First-principles data

| compound | symmetry | case | theory | electronic density of states near the Fermi level (within about 0.2 eV) [states/eV per atom] | ⟨vF⟩ [10⁵ m/s] | strain energy per atom [meV/atom] | τ [GPa] |
|---|---|---|---|---|---|---|---|
| Al1 Ru2 Ta1 | P4/mmm | applied [100]–[001] shear of +3.6% | vdW-DF-C09 | 0.236 | 4.572 | 6.892 | 4.214 |